DFT-r2SCAN run on Al2Ru (No. 164) (remark: doubtful: differences from other cells or methods may come from unequal k-meshes, smearings or other settings) finished: lowest zone-center optical phonon frequency (negative if imaginary) = 174.9 cm⁻¹
DFT-PBE run on Sr2CP2Cl2 (No. 12), -2% biaxial strain in the (001) plane finished: lowest zone-center optical phonon frequency (negative if imaginary) = 49.27 cm⁻¹
CHGNet 0.3.0 (machine-learned potential) run on CsCl-type AlRu, -1.5% biaxial strain in the (001) plane finished: lowest zone-center optical phonon frequency (negative if imaginary) = 155.8 cm⁻¹
Tersoff (force field) run on ZnO (F-43m), +1% biaxial strain in the (111) plane finished: lowest zone-center optical phonon frequency (negative if imaginary) = 651.5 cm⁻¹
PET-MAD-S 1.6 (machine-learned potential) run on Ni2LuSi2 (No. 139), -1% biaxial strain in the (001) plane finished: lowest zone-center optical phonon frequency (negative if imaginary) = 128.6 cm⁻¹
PBE+D3 run on BiMgK (No. 129) finished: lowest zone-center optical phonon frequency (negative if imaginary) = 52.76 cm⁻¹
SevenNet-l3i5 (machine-learned potential) run on Pd3Li2SeO8 (No. 166) finished: lowest zone-center optical phonon frequency (negative if imaginary) = -225.9 cm⁻¹
PET-OMat-S (machine-learned potential) run on TiBrCl (P4/nmm) finished: lowest zone-center optical phonon frequency (negative if imaginary) = 34.16 cm⁻¹